DFT results

amorphous InGaZnO₄ with a low mass density of 5.53 g cm⁻³, O atom (bonded to 1 In and 2 Ga; 3.63 Å from the defect) at an O vacancy holding two H (charge 0; as two H on metals; the missing O was bonded to 2 In and 2 Zn; nearest metals In at 2.0 Å, Zn at 2.2 Å, In at 2.3 Å, Zn at 2.5 Å and Zn at 3.5 Å) / LAK on r2SCAN geometries (remark: such values missed their lab check; a learned potential made the glass) / ¹⁷O quadrupolar coupling constant C_Q: 3.53 MHz